Computed values

| Formula | System | Functional | Remark | Result |
|---|---|---|---|---|
| fluorinated monoclinic HfO2(-111), with 18.3 F per nm² | Cl atom (bonded to Mo; one of 2 alike) of intact adsorbed MoO2Cl2, coverage 0.76 per nm² | r2SCAN ΔSCF on r2SCAN+rVV10 geometries | its lab check passed, but had no case like this; the surface is metastable, as it has a lower form; a bond of the surface opens | EB(Cl 2p3/2) (adsorbate-free surface E_vac = 0, calibrated to one experimental line) 206.11 eV |
| OH-terminated α-cristobalite SiO2(101) bearing 4.9 single Si–OH groups per square nanometer | Cl atom (in AlClHO; bonded to Al) of the adsorbed product of the step O-AlCl2* + H2O → O-AlCl(OH)* + HCl (earlier: AlCl3 monomer binds at O-H and loses Cl as HCl), surface coverage 0.61 nm⁻² | r2SCAN ΔSCF on r2SCAN+rVV10 geometries | its lab check passed, but had no case like this; the product may have lower forms | EB(Cl 2p3/2) (adsorbate-free surface E_vac = 0, calibrated to one experimental line) 205.14 eV |
| bare Co(0001) | Cl atom (bonded to Mo) of intact adsorbed MoO2Cl2, coverage 1.19 per nm² | r2SCAN ΔSCF on r2SCAN+rVV10 geometries | its lab check passed, but had no case like this; partly dissociated, with a bond stretched by over 18%; at best metastable, as a reacted form is lower | BE(Cl 2p3/2) relative to the Fermi edge with single-line experimental calibration 197.90 eV |
| (0001) surface of β-Si3N4 with NH2 and NH coverages of 6.0 and 6.0 nm⁻² | Cl atom (bonded to Si; Cl-Si 2.04 Å; one of 4 alike) of intact adsorbed Si2Cl6, surface coverage 0.67 nm⁻² | r2SCAN ΔSCF on r2SCAN+rVV10 geometries | its lab check passed, but had no case like this | EB(Cl 2p3/2) (adsorbate-free surface E_vac = 0, calibrated to one experimental line) 203.94 eV |
| bare Si(100), with buckled dimers (p(2×2)) | Cl atom (in Cl5Si2; bonded to Si; Cl-Si 2.07 Å; one of 4 alike) of reacted Si2Cl6 (split into Cl5Si2 (on Si) and Cl (on Si)), coverage 0.85 per nm² | HSE06 ΔSCF on r2SCAN+rVV10 geometries | its lab check passed, but had no case like this; other products may be lower | EB(Cl 2p3/2) (adsorbate-free surface E_vac = 0, calibrated to one experimental line) 204.77 eV |
| Mo(110) with half a monolayer of O adsorbed at three-fold hollows in a (2×1) pattern | Cl atom (bonded to Mo; Cl-Mo 2.26 Å) of intact adsorbed MoCl5, surface coverage 0.89 nm⁻² | RPBE ΔSCF on r2SCAN+rVV10 geometries | its lab check passed, but had no case like this; partly dissociated, with a bond stretched by over 18%; at best metastable, as a reacted form is lower; a charge-transfer final state, so the main line may lie higher | BE(Cl 2p3/2) relative to the Fermi edge with single-line experimental calibration 198.00 eV |
| bare (0001) surface of α-Al2O3 | Cl atom (in Cl3Si; bonded to Si, and to Al of the surface) of reacted SiCl4 (split into Cl3Si (on Al and O) and Cl (on Al)), surface coverage 0.73 nm⁻² | r2SCAN ΔSCF on r2SCAN+rVV10 geometries | its lab check passed, but had no case like this; other products may be lower | EB(Cl 2p3/2) (adsorbate-free surface E_vac = 0, calibrated to one experimental line) 205.86 eV |
| bare (0001)-oriented ruthenium surface | Cl atom (in Cl4W; bonded to W) of the adsorbed product of the step WCl5 → WCl4* + Cl*, surface coverage 0.99 nm⁻² | r2SCAN ΔSCF on r2SCAN+rVV10 geometries | its lab check passed, but had no case like this; the product may have lower forms | BE(Cl 2p3/2) relative to the Fermi edge with single-line experimental calibration 198.13 eV |
| amorphous InGaZnO4 with a surface OH density of 6.9 nm⁻² | Cl atom (in Cl3Ti; bonded to Ti; one of 2 alike) of the adsorbed product of the step O-H* + TiCl4 → O-TiCl3* + HCl, surface coverage 0.86 nm⁻² | r2SCAN ΔSCF on r2SCAN+rVV10 geometries | its lab check passed, but had no case like this; one small patch, and a learned potential made the glass; the surface is metastable, as it has a lower form; the product may have lower forms | EB(Cl 2p3/2) (adsorbate-free surface E_vac = 0, calibrated to one experimental line) 203.44 eV |
| bare (111)-oriented copper surface | Cl atom (in Cl3MoO; bonded to Mo, and to 2 Cu of the surface) of the adsorbed product of the step MoOCl4 → MoOCl3* + Cl*, surface coverage 1.14 nm⁻² | r2SCAN ΔSCF on r2SCAN+rVV10 geometries | its lab check passed, but had no case like this; may be in another magnetic state; the product may have lower forms | BE(Cl 2p3/2) relative to the Fermi edge with single-line experimental calibration 198.39 eV |
| bare (111)-oriented rhodium surface | Cl atom (bonded to 3 Rh of the surface) of the adsorbed product of the step MoCl5 → MoCl4* + Cl*, surface coverage 1.01 nm⁻² | RPBE ΔSCF on r2SCAN+rVV10 geometries | its lab check passed, but had no case like this; the product may have lower forms | BE(Cl 2p3/2) relative to the Fermi edge with single-line experimental calibration 198.58 eV |